DFT results

Within ωB97M-V//ωB97X-D3(BJ), the gas-phase dissociation Mg(OEt)⁺ → Mg⁺ + OEt (remark: not checked against measurements; a structure keeps a stray imaginary mode) is found to have an energy change on dissociation at 0 K of 2.71 eV.
the gas-phase dissociation Hf(vinyl)4⁻ → Hf(vinyl)3⁻ + C2H3 was studied in ωB97M-V//ωB97X-D3(BJ) (remark: not checked against measurements), where its energy change on dissociation at 0 K equals 3.75 eV.
Within ωB97M-V//ωB97X-D3(BJ), the gas-phase dissociation AlH3(NHMe2)⁺ → AlH2(NHMe2)⁺ + H (remark: not checked against measurements) is found to have an energy change on dissociation at 0 K of 0.31 eV.
Within ωB97M-V//ωB97X-D3(BJ), the gas-phase dissociation Mo(CO)2(N2)⁺ → Mo(CO)2 + N2⁺ (remark: not checked against measurements; unsure, as CCSD(T) disagrees; a ground state's spin is unsure) is found to have an energy change on dissociation at 0 K of 10.00 eV.
the gas-phase fragmentation pathway [NbO]⁻ → [O]⁻ + Nb was studied in ωB97M-V//ωB97X-D3(BJ) (remark: not checked against measurements; unsure, as CCSD(T) disagrees), where its energy change on dissociation at 0 K equals 7.06 eV.
formation of the F⁺ fragment ion from gaseous AsFBr2⁺ by neutral loss of AsBr2 was studied in ωB97M-V//ωB97X-D3(BJ) (remark: not checked against measurements), where its energy change on dissociation at 0 K equals 11.55 eV.
Within ωB97M-V//ωB97X-D3(BJ), the gas-phase dissociation MoCp(allyl)(CO)⁺ → Mo(allyl)(CO) + Cp⁺ (remark: not checked against measurements; a ground state's spin is unsure) is found to have an energy change on dissociation at 0 K of 6.71 eV.
the gas-phase dissociation GeMe3(CH2tBu)⁺ → GeMe2(CH2tBu)⁺ + CH3 was studied in ωB97M-V//ωB97X-D3(BJ) (remark: not checked against measurements), where its energy change on dissociation at 0 K equals 0.93 eV.
Within ωB97M-V//ωB97X-D3(BJ), the H⁻ + InCl dissociation channel of isolated InHCl⁻ (remark: not checked against measurements) is found to have an energy change on dissociation at 0 K of 2.24 eV.
the Cl⁻ + CFBr2 dissociation channel of isolated CFClBr2⁻ was studied in ωB97M-V//ωB97X-D3(BJ) (remark: not checked against measurements), where its energy change on dissociation at 0 K equals 0.91 eV.
the gas-phase dissociation C2F5I⁺ → CF3CFI⁺ + F (parent molecule: pentafluoroiodoethane) was studied in ωB97M-V//ωB97X-D3(BJ) (remark: not checked against measurements), where its energy change on dissociation at 0 K equals 3.35 eV.
the gas-phase fragmentation pathway [OH]⁻ → [H]⁻ + O was studied in ωB97M-V//ωB97X-D3(BJ) (remark: not checked against measurements), where its energy change on dissociation at 0 K equals 5.33 eV.
the fragmentation of gaseous VOCl2⁺ to VOCl⁺ and a neutral Cl atom was studied in ωB97M-V//ωB97X-D3(BJ) (remark: not checked against measurements; unsure, as CCSD(T) disagrees), where its energy change on dissociation at 0 K equals 2.69 eV.
Within ωB97M-V//ωB97X-D3(BJ), MoF3(NH2)⁻(g) → MoF3(g) + NH2⁻(g) (remark: not checked against measurements) is found to have an energy change on dissociation at 0 K of 3.80 eV.
Within ωB97M-V//ωB97X-D3(BJ), the gas-phase dissociation TiF4(PMe3)⁻ → TiF3(PMe3) + F⁻ (remark: not checked against measurements) is found to have an energy change on dissociation at 0 K of 3.17 eV.
Within ωB97M-V//ωB97X-D3(BJ), the O⁻ + P(OH)2 dissociation channel of isolated PO(OH)2⁻ (remark: not checked against measurements) is found to have an energy change on dissociation at 0 K of 6.33 eV.
the gas-phase dissociation Sn(SMe)4⁺ → Sn(SMe)3 + SMe⁺ was studied in ωB97M-V//ωB97X-D3(BJ) (remark: not checked against measurements), where its energy change on dissociation at 0 K equals 3.79 eV.
Within ωB97M-V//ωB97X-D3(BJ), the gas-phase dissociation Hf(O)H⁺ (rearranged) → HfH⁺ + O (remark: not checked against measurements; spin-contaminated) is found to have an energy change on dissociation at 0 K of 7.08 eV.
Within ωB97M-V//ωB97X-D3(BJ), the dissociation of ZrF2Cl2⁻ into ZrF2Cl⁻ and Cl in the gas phase (remark: not checked against measurements) is found to have an energy change on dissociation at 0 K of 5.04 eV.
the gas-phase dissociation LaOBr⁺ → LaO⁺ + Br was studied in ωB97M-V//ωB97X-D3(BJ) (remark: not checked against measurements), where its energy change on dissociation at 0 K equals 0.51 eV.
the gas-phase dissociation RuH2(PF3)3⁺ (rearranged) → RuH2(PF3)2⁺ (rearranged) + PF3 was studied in ωB97M-V//ωB97X-D3(BJ) (remark: not checked against measurements), where its energy change on dissociation at 0 K equals 1.85 eV.
Within ωB97M-V//ωB97X-D3(BJ), the gas-phase dissociation GaEtCl⁺ → GaEt⁺ + Cl (remark: not checked against measurements) is found to have an energy change on dissociation at 0 K of 3.52 eV.
Within ωB97M-V//ωB97X-D3(BJ), the gas-phase dissociation SeH(OiPr)⁺ → SeH + OiPr⁺ (rearranged) (remark: not checked against measurements; the ion is at best metastable) is found to have an energy change on dissociation at 0 K of -0.68 eV.
Within ωB97M-V//ωB97X-D3(BJ), the F⁻ + RhF dissociation channel of isolated RhF2⁻ (remark: not checked against measurements) is found to have an energy change on dissociation at 0 K of 3.48 eV.
Within ωB97M-V//ωB97X-D3(BJ), the gas-phase dissociation Co(allyl)(CO)2⁺ → Co(CO)2⁺ + allyl (remark: not checked against measurements; the double hybrid and the other functionals disagree) is found to have an energy change on dissociation at 0 K of 2.46 eV.
Within ωB97M-V//ωB97X-D3(BJ), the gas-phase dissociation LaCl3(SMe2)⁺ → LaCl2(SMe2)⁺ + Cl (remark: not checked against measurements) is found to have an energy change on dissociation at 0 K of 1.74 eV.
the gas-phase dissociation SbH2(OiPr)⁺ → SbH2 + OiPr⁺ (rearranged) was studied in ωB97M-V//ωB97X-D3(BJ) (remark: not checked against measurements; the ion is at best metastable), where its energy change on dissociation at 0 K equals -0.48 eV.
the gas-phase dissociation IrCp(C2H4)2⁺ → IrCp(C2H4)⁺ + C2H4 was studied in ωB97M-V//ωB97X-D3(BJ) (remark: not checked against measurements), where its energy change on dissociation at 0 K equals 1.94 eV.
the gas-phase dissociation Ru(allyl)Br⁻ → RuBr + allyl⁻ was studied in ωB97M-V//ωB97X-D3(BJ) (remark: not checked against measurements; unsure, as CCSD(T) disagrees), where its energy change on dissociation at 0 K equals 4.20 eV.
the gas-phase dissociation GeH2(iBu)⁺ → GeH(iBu) + H⁺ was studied in ωB97M-V//ωB97X-D3(BJ) (remark: not checked against measurements), where its energy change on dissociation at 0 K equals 8.93 eV.
the gas-phase dissociation CCl3O⁺ (in loosely held pieces) → COCl2 + Cl⁺ (parent molecule: trichloromethoxy radical) was studied in ωB97M-V//ωB97X-D3(BJ) (remark: not checked against measurements), where its energy change on dissociation at 0 K equals 4.16 eV.
the gas-phase dissociation Fe(CO)4(CNMe)⁺ → Fe(CO)3(CNMe) + CO⁺ (CNMe: methyl isocyanide) was studied in ωB97M-V//ωB97X-D3(BJ) (remark: not checked against measurements; the double hybrid and the other functionals disagree; far from the other functionals; a ground state's spin is unsure), where its energy change on dissociation at 0 K equals 9.03 eV.